Computed values

YB2C2 (I4/mcm), Sr_Y defect, on 1 of 8 sublattice sites / BEEF-vdW (remark: doubtful) / energy of substitution 0.85 eV
WMo4N5 (P-6m2), C substituting for N (site 3 of 3), 1 in 20 / hybrid DFT (HSE06) / energy of substitution -0.54 eV
SrPtAl6 (P4/mmm), Ag substituting for Pt, 1 in 4 / DFT (PBEsol) / energy of substitution 2.51 eV
Mg3La3PdAu2 (P31m), Y_La defect, on 1 of 9 sublattice sites / DFT (PBEsol) / energy of substitution -0.14 eV
InGa5P3As3 (P3m1), Pb substituting for In, 1 in 4 / MACE-MPA-0 (machine-learned potential) / energy of substitution 1.00 eV
SrLa2Ag2Al7 (C2/m), Cd_Ag defect, on 1 of 6 sublattice sites / hybrid DFT (HSE06) / energy of substitution 0.18 eV
Ba2HfSe4 (P2_1/m), Zr_Hf defect, on 1 of 4 sublattice sites / r2SCAN+rVV10 / energy of substitution -0.04 eV
dizirconium silicide (I4/mcm), W_Zr defect, on 1 of 16 sublattice sites / DFT (PBEsol) / energy of substitution 1.02 eV
PbHg3Te4 (P-43m), Bi_Pb defect, on 1 of 4 sublattice sites / MACE-MPA-0 (machine-learned potential) / energy of substitution 0.57 eV
cadmium gallate (P-42m), Si_Ga defect, on 1 of 8 sublattice sites / DFT (r2SCAN) (remark: doubtful) / energy of substitution -2.05 eV
α-GeSe (Pnma), Cu substituting for Ge, 1 in 16 / r2SCAN+rVV10 / energy of substitution 0.65 eV
AuAg3In2 (P3m1), Mg_Ag defect (site 4 of 6), on 1 of 24 sublattice sites / DFT (PBEsol) / energy of substitution -0.48 eV
thortveitite (scandium disilicate), C_Si defect, on 1 of 6 sublattice sites / r2SCAN+rVV10 / energy of substitution 6.60 eV
Sr3PtPd8 (C2/m), Ag_Pd defect (7-fold site), on 1 of 24 sublattice sites / OFR2 (remark: doubtful: it includes the strain energy of another functional's geometry) / energy of substitution 0.30 eV
tetragonal rutile vanadium dioxide, Ag_V defect, on 1 of 8 sublattice sites / hybrid DFT (HSE06) (remark: doubtful: it includes the strain energy of another functional's geometry) / energy of substitution 7.21 eV
Cd5HgS4Te2 (P1), Se_S defect (site 3 of 4), on 1 of 16 sublattice sites / hybrid DFT (HSE06) / energy of substitution -0.08 eV